DFT-r2SCAN gives MgAu3 in I4/mmm an energy of formation of -0.40 eV per atom.